DFT results

We ran harmonic transition-state theory on RPBE//rev-vdW-DF2 on the reaction Al(CH3CH(CH2)CH3)3* → Al(CH3CH(CH2)CH3)2* + CH3CH(CH2)CH3* on Al/Ni-terminated NiAl(110) precovered with 1.2 iPr-amd per nm² (1.64 nm² cell, iPr-amd: N,N'-diisopropylacetamidinate) (remark: it may split as it lands; getting through the layer probably has a higher barrier; may be too fast, as any rise to the separated fragments isn't counted; the reactant is unbound in this method, so this means little) and found that its log10 of the forward rate coefficient in s⁻¹ at 200 °C is -10.4, its log10 of the forward rate coefficient in s⁻¹ at 300 °C is -6.8 and its log10 of the forward rate coefficient in s⁻¹ at 400 °C is -4.3. When Bi on As's site in Ga7AlAs8 (F-43m) (an ordered alloy, on the 16e site with 4 Ga neighbours at a mean 2.46 Å) is calculated with r2SCAN meta-GGA, the QTAIM charge of the Bi atom with the defect in the 0 charge state is -0.38 e. When an unsupported Ø 0.77 nm nanowire with [111] axial orientation, made of AlNb$_{3}$ (Pm$\bar{3}$n, #223) (24-atom Al$_{6}$Nb$_{18}$ repeat unit) is calculated with PBEsol on rescaled r2SCAN geometries (remark: functionals differ widely on its moments), the density of states at the Fermi level is 1.34 states/(eV atom). When the Mg$_\text{C}$–v$_\text{C}$ pair in diamond (C) (charge -2, spin 1, about D3d symmetry, nucleus: C with 3 C at 1.50 Å and 1 Mg at 2.07 Å, with the most spin, mean of 6 alike) is calculated with HSE06 hybrid DFT, the principal ¹³C hyperfine coupling constant of smallest magnitude is 33.9 MHz, the middle principal component of the carbon-13 HFC tensor (ordered by magnitude) is 34.1 MHz, the largest-magnitude principal component of the carbon-13 HFC tensor is 77.8 MHz and the core-polarization correction to the ¹³C Fermi-contact hyperfine coupling is -16.4 MHz. When the C$_\text{O}$–Zr$_\text{Hf}$ pair in ferroelectric orthorhombic HfO$_{2}$ (q = +1, 4-coordinate O site, point group C1) is calculated with PBEsol at r2SCAN's lattice, the C–O bond length at the defect is 1.430 Å. When F on O's site next to Nb on Zr's site in monoclinic ZrO2 (P21/c) (charge +1, spin 1/2, on the O site with 3 Zr at a mean 2.09 Å, about C1 symmetry, nucleus: Zr with 7 O at 2.05 to 2.29 Å, 3.37 Å from the atom with the most spin) is calculated with r2SCAN on HSE06 geometries, the N↑ − N↓ in the atom's Voronoi cell is 0.002 electrons. We ran HSE06//r2SCAN+rVV10 on 4H-SiC(000-1), with one H on each top C atom, after adsorbing 24.4 O per nm² (0.98 nm² cell) (remark: a rebuilt layer, which a real surface needn't reach; on the hexagonally stacked one of this polytype's two terraces; r2SCAN+rVV10 missed its lab check on level shifts) and found that its highest occupied state of the slab's upper half relative to the vacuum level is -5.95 eV and its conduction band edge of the slab's upper half on the absolute (vacuum) scale is -3.02 eV. We ran r2SCAN+rVV10 on the etch step (*O)SiF3 + FNO(g) → *ONO + SiF4(g) (FNO breaking the last Si-O back bond; once the site has reacted with 2 HF) on α-cristobalite SiO2(101) with 4.9 single silanols per nm² (1.63 nm² cell) and found that its vibrational zero-point correction to ΔE$_{ads}$ of the unreacted molecule is 0.04 eV and its zero-point contribution to ΔE$_{rxn}$ from separated reactants to separated products is 0.01 eV. When a surface Ti atom (bonded to 5 N, and to S of the adsorbate; level with the adsorbate-free surface's top heavy atom; one of 2 alike) beside the adsorbed product of the step H2S → SH* + H* (H2S dissociates at a bond to H) on bare TiN(100) (coverage 0.86 per nm²) is calculated with PBEsol ΔSCF on r2SCAN+rVV10 geometries (remark: its lab check passed, but had no case like this; the product may have lower forms), the Ti 2p3/2 BE shift from the substrate signal is 0.24 eV. We ran PBEsol ΔSCF on r2SCAN+rVV10 geometries on a Cl atom (in Cl3Si; bonded to Si, and to Ga of the surface) of reacted SiCl4 (split into Cl3Si (on Ga and N) and Cl (on Ga)) on bare GaN (10$\bar{1}$0) substrate (1.01 nm⁻² coverage) (remark: not checked against measurements; other products may be lower) and found that its Cl 2p3/2 core-electron binding energy shift (ΔCEBE) relative to Cl bound to Si in an isolated SiCl$_{4}$ molecule is -1.31 eV. We ran HSE06 on r2SCAN+rVV10 geometries on lithium and zirconium co-doped GaN, hexagonal BN-like polymorph with planarity enforced, 8.33% and 16.7% of cation sites respectively (fully relaxed, single Ga$_{36}$Zr$_{8}$Li$_{4}$N$_{48}$ SQS) (remark: this method missed its lab check) and found that its calculated VBM–CBM gap (counting any defect levels) is 2.06 eV. When Re$_\text{Al}$ in Al$_{3}$InP$_{4}$ (P$\bar{4}$3m, #215) (ordered alloy) is calculated with r2SCAN with HSE06 band edges (remark: spin-orbit coupling matters here, and is left out; less sure for a partly filled d or f shell; the host's gap may be too narrow), the transition level ε(2+/+) measured from the VBM is 0.42 eV, the transition level ε(2+/+) measured down from the CBM is 1.98 eV, the transition level ε(+/0) measured from the VBM is 1.01 eV, the transition level ε(+/0) measured down from the CBM is 1.39 eV, the transition level ε(0/-) measured from the VBM is 2.10 eV and the transition level ε(0/-) measured down from the CBM is 0.31 eV. When the reaction Mo((CH3)3CN)2(N(CH3)2)2* → Mo((CH3)3CN)2(N(CH3)2)* + N(CH3)2* on Si-terminated tetragonal MoSi2(112) precovered with 4.8 Cl per nm² (in-plane cell area 1.65 nm²) is calculated with r2SCAN+rVV10//rev-vdW-DF2 (remark: the same calculation in rev-vdW-DF2 missed its lab check on clean surfaces' barriers; the surface itself rearranges; the layer rearranges into a higher form than its reference, and a lower one may exist; the clean surface was searched harder than the layer; it binds differently on the clean surface), the difference in gas-referenced transition-state energy between the covered and clean surfaces (covered − clean) is 2.13 eV. We ran HSE06 hybrid DFT on polar o-HfO$_{2}$ with 6.25% of the cations replaced by La, placed by filling adjacent cation planes normal to its b axis in turn, and 1.56% of the O sites vacant for compensation (no applied stress, Hf$_{30}$La$_{2}$O$_{63}$ model cell, single-domain crystal, axis convention: 1 the longest axis, 3 parallel to P on the fluorite-referenced branch) (remark: not checked against measurements) and found that its C11 is 324 GPa, its C22 is 385 GPa, its C33 is 384 GPa, its C23 is 125 GPa, its C13 is 88 GPa and its C12 is 125 GPa. We ran r2SCAN+rVV10 on antipolar orthorhombic (Pbca) HfO2 with Ba on 6.25% of the cation sites and W on 6.25% of the cation sites (stress-free, one quasi-random Hf28Ba2W2O64 cell) and found that its effective coordination of Ba atoms is 7.1, its mean bond distance of Ba to its bonded neighbours is 2.497 Å, its effective coordination of Hf atoms is 6.6, its mean bond distance of Hf to its bonded neighbours is 2.134 Å, its effective coordination of W atoms is 6.5 and its mean bond distance of W to its bonded neighbours is 1.982 Å. When the band of the antisymmetric Hf-Cl stretch of Cl bonded to Hf (mixed with the motion of the slab's own bonds; one mode per cell) at the reacting site after the step HfCl3* → HfCl2* + Cl* (earlier: HfCl4 dissociates at its bond to Cl) on bare p(2x2) Si(100) slab with buckled Si–Si dimers (in-plane cell area of 1.2 nm²) is calculated with rev-vdW-DF2 (remark: the product may have lower forms; less sure, as it couples to atoms that were held), the harmonic vibrational wavenumber ν̃ is 389 1/cm.